Simulation summary

At the DFT (PBEsol) level, Pb4Cd3TeS2Se4 [Cm, no. 8] (remark: doubtful: the cell and its end members may not have kept one structure) shows an excess enthalpy over a mechanical mixture of Cm Pb4Cd3S3Se4 and Cm Pb4Cd3Te3Se4 of 0.689 meV/atom.